Simulation summary

| Crystal | Space group | Theory | Result |
|---|---|---|---|
| tetragonal Cs4AuICl2 | I4/mmm | r2SCAN+rVV10 | convex hull distance ΔE_hull 90 meV per atom; cohesive energy per atom 2.99 eV atom⁻¹; calculated density 4.11 g/cm3; formation energy per atom including spin-orbit coupling -1.592 eV atom⁻¹ |
| monoclinic BaPt2SbAs | P21/m | r2SCAN meta-GGA | magnitude of the Sb quadrupole coupling constant 86.8 MHz; highest NQR transition frequency for Sb 26.0 MHz; As-site Vzz -9.87 ×10²¹ V/m²; asymmetry parameter η of the As EFG tensor 0.24; magnitude of the As quadrupole coupling constant 74.2 MHz; highest NQR transition frequency for As 37.5 MHz |
| MnTi2O5 | C2/c | r2SCAN+U | maximum sphere-projected spin moment 4.18 μ_B; average spin splitting in the highest 1 eV of occupied states 0.056 eV; mean spin splitting ⟨ΔEs⟩ of the empty bands (lowest 1 eV) 0.029 eV; E(best non-AM order) − E(best AM order) 1.1 meV per magnetic atom |
| hexagonal ordered Sr0.5Ca0.5GaSi | P63/mmc | r2SCAN meta-GGA | unscreened free-electron (Drude) plasma energy 3.11 eV; minimum unscreened ħω_p over polarizations 3.06 eV; lowest plasmon energy 13.34 eV; total solar absorptance of an opaque surface 55 %; luminous transmittance T_lum for a 10 nm thin film 28 %; bandwidth of hyperbolic dispersion 0.10 eV |
| rhombohedral Sr4Ti3Nb2O15 | R-3m | r2SCAN meta-GGA | E(VB) − E(VB−1) 0.00 eV |
| tetragonal RbTl(HF2)2 | I422 | r2SCAN meta-GGA | n(H 1s) per atom summed over filled states 0.3; normalized first moment of the occupied H 1s projected density of states about the VBM -6.44 eV; n(F 2p) per atom summed over filled states 5.7; normalized first moment of the occupied F 2p projected density of states about the VBM -2.81 eV |
| monoclinic C10H10N12NiO2 | P21/c | r2SCAN+rVV10 | opposite-spin valence band edge below the VBM 0.41 eV; absolute difference between majority- and minority-spin CBM energies 0.03 eV |
| monoclinic KCoMnCl5 | C2/c | r2SCAN+U+rVV10 | K-site Vzz 1.96 ×10²¹ V/m²; asymmetry parameter η of the K EFG tensor 0.21; magnitude of the K quadrupole coupling constant 2.85 MHz; highest NQR transition frequency for K 1.44 MHz; Co-site Vzz -1.93 ×10²¹ V/m²; asymmetry parameter η of the Co EFG tensor 0.84 |
| tetragonal La2Ni4SnAs3 | P-4m2 | r2SCAN meta-GGA | reflectivity (450 nm) 41 %; reflectivity (550 nm) 45 %; reflectivity (633 nm) 47 %; reflectivity (650 nm) 47 % |
| monoclinic TlCuAsBr6 | C2 | r2SCAN+rVV10 | calculated min. direct gap 0.71 eV; calculated band gap with SOC 0.48 eV |
| monoclinic Pd5Sn | C2/m | r2SCAN meta-GGA | Pd 4d projected DOS at the Fermi level (states/eV per Pd atom) 0.50; Sn 5s projected DOS at the Fermi level (states/eV per Sn atom) 0.12; Sn 5p projected DOS at the Fermi level (states/eV per Sn atom) 0.26 |
| Mg2SiTe4 | Pnma | r2SCAN+rVV10 | b-axis electron effective mass 0.31 m0; a-axis electron effective mass 0.37 m0; electron effective mass me* along the c direction 1.6 m0 |
| orthorhombic NiCu3Au2 | Cmmm | r2SCAN meta-GGA | Ni–Cu nearest-neighbor distance 2.45 Å; Cu–Au nearest-neighbor distance 2.56 Å |
| tetragonal TaNb2Mo3 | P4/mmm | r2SCAN meta-GGA | σ_abs/V for a small spherical nanoparticle in water at λ = 400–700 nm 12 μm²/μm³; σ_abs/V for a small spherical nanoparticle in water at λ = 700–1350 nm 3.9 μm²/μm³ |
| monoclinic C6H6AgNO2 | P21/c | r2SCAN+rVV10 | E(VB) − E(VB−1) 0.00 eV |
| orthorhombic LaMn2PN | Cmcm | r2SCAN meta-GGA | La-site Vzz 10.2 ×10²¹ V/m²; asymmetry parameter η of the La EFG tensor 0.39; magnitude of the La quadrupole coupling constant 50.7 MHz; highest NQR transition frequency for La 10.7 MHz; Mn-site Vzz -5.12 ×10²¹ V/m²; asymmetry parameter η of the Mn EFG tensor 0.04 |
| hexagonal Zr2Mn12P7 | P-6 | r2SCAN meta-GGA | mean Zr Bader volume 13.5 Å3; mean Mn Bader volume 10.8 Å3; mean P Bader volume 16.9 Å3 |
| hexagonal MgMn3Ru3As4 | P-6m2 | r2SCAN meta-GGA | ρ × λ (worst axis) 45.4 ×10⁻¹⁶ Ω m²; spin polarization P of the electric current 1 % |
| primitive tetragonal DyRh4B4 | - | r2SCAN meta-GGA | imaginary part of the interband dielectric function at 3 eV 16; imaginary part of the interband dielectric function at 5 eV 8.8 |
| monoclinic Nd2AuP2O | C2/m | r2SCAN meta-GGA | elastic constant C11 129 GPa; elastic constant C12 62.1 GPa; elastic constant C13 47.1 GPa; elastic constant C22 211 GPa; elastic constant C23 76.0 GPa; elastic constant C33 200 GPa |
| tetragonal Zr2RuRh | P4/mmm | r2SCAN meta-GGA | L* (CIELAB colour) 73; redness (a*) 3; colour coordinate b* 2; CIELAB chroma C* 3 |
| orthorhombic La3Ag9Au2 | Immm | r2SCAN meta-GGA | mean La Bader volume 23.2 Å3; mean Ag Bader volume 21.2 Å3; mean Au Bader volume 24.3 Å3 |
| YbGa | Pm-3m | r2SCAN meta-GGA | imaginary part of the interband dielectric function at 3 eV 18; imaginary part of the interband dielectric function at 5 eV 4.1 |
| Sc3HfIn | P21/m | r2SCAN meta-GGA | Hf-site Vzz 4.65 ×10²¹ V/m²; asymmetry parameter η of the Hf EFG tensor 0.13; magnitude of the Hf quadrupole coupling constant 379 MHz; highest NQR transition frequency for Hf 81.0 MHz; In-site Vzz 0.44 ×10²¹ V/m²; asymmetry parameter η of the In EFG tensor 0.75 |